According to RPBE, Ta5N6 (space group P6_3/mcm) has a RPBE adsorption energy of H of -0.885 eV.